formula & symmetry & case & functional & remark & result \\
\hline
the aqueous conversion of [WO(C2HO4)(C2O4)2(H2O)]⁻ (pentagonal bipyramidal, singlet, ligand bound by 5 carboxyl O, protonated at carboxyl O) to [WO2(C2HO4)(C2H2O4)(C2O4)]⁻ (octahedral, singlet, ligand bound by 4 carboxyl O, protonated at carboxyl O ×3) & - & balanced by liquid water; ligand, in any protonation state: oxalate & ωB97M-V/SMD//B3LYP-D4 with no outer waters & not checked against measurements & ΔG° at 25 °C -1.5 kJ/mol \\
HZO (HfZrO$_{4}$) & Pc, No. 7 & defect pair of an Al substitutional on Zr and a W substitutional on Hf, polar orthorhombic phase, Hf and Zr in alternate (001) planes, charge 0, spin 1/2, about C1 symmetry, nucleus: Zr with 7 O at 2.03 to 2.31 Å, 3.45 Å from the atom with the most spin & PBEsol on HSE06 geometries & - & net spin within the atom's Voronoi cell 0.003 electrons \\
Zn-doped Ge (Fd-3m, 3.4×10²⁰ cm⁻³, 0.781 at.% substitutional Zn) & - & periodic dopants in charge state q = 0, undoped lattice parameters from r2SCAN, w/o SOC, CB edge taken as E$_{c}$(L) & LAK on r²SCAN geometries & not checked against measurements & fraction of spectral weight remaining in the unfolded band at the Fermi surface (FS) 62 %; fraction of the band's weight on zinc at the Fermi surface 5.7 %; percentage contribution of the replaced atom to the undoped band at the Fermi level 0.8 % \\
reaction Hf(NH3)CpCl3* → Hf(NH2)CpCl3* + H* on Hf/N-terminated HfN(100) & - & - & rev-vdW-DF2 & this method puts whole depositions too far uphill; an adsorbate's ring lies on the surface, and has nearly left its metal & ΔE of reaction with adsorbates at infinite separation -0.60 eV \\